| formula | case | functional | remark | VBM relative to the wurtzite film's VBM (anion-aligned) [eV] | conduction band minimum relative to that of the wurtzite film, aligned at the anions [eV] |
|---|---|---|---|---|---|
| h-BN-like AlN with 16.7% Lu substitution on the cation sublattice, layers constrained to be planar | in-plane lattice fixed to that of wurtzite (0001) at -1% biaxial strain, one Al40Lu8N48 special quasirandom structure | HSE06 on r2SCAN+rVV10 geometries | not checked against measurements | 1.41 | -0.16 |